La3RhSe2, (001) film, about 9 Å thick (on the ordered crystal's own axes), with Te for the outermost Se by BLYP => work function 3.55 eV
ZrCu3 [P63/mmc], (0001) surface, 6.3 Å film by HISS => work function 4.07 eV
Ti3CoS6 [R-3], (11-20) surface, 11.5 Å film by DFT-HSE06 => work function 5.26 eV
BaPt4B4 [I4/m], (001) surface, 5.3 Å film by DFT-HSE06 => work function 4.10 eV
NbMo3 [Fm-3m], (110) surface, 11.2 Å film by DFT-r2SCAN => work function 4.48 eV
Fe3Co2Pt4Ni [Pmm2], (110) surface, 6.4 Å film by DFT-PBEsol => work function 5.22 eV
Hf6MnZn5 [Immm], (001) surface, 20.5 Å film by vdW-DF-cx => work function 3.89 eV
Hf2Ni4ZnIn, (10-10) film, about 7 Å thick, with Co for the outermost Ni by DFT-PBEsol => work function 4.26 eV
La2Ag2O5 [C2/m], (100) surface, 6.1 Å film by AM05 => work function 4.91 eV
MgScCuZn [F-43m], (110) surface, 4.5 Å film by v2-sregTM => work function 3.94 eV
InTeS [Cmcm], (100) surface, 7.8 Å film by DFT-PBEsol => work function 5.13 eV
Pt3Sb2 [Ibam], (110) surface, 22.3 Å film by MVS => work function 4.59 eV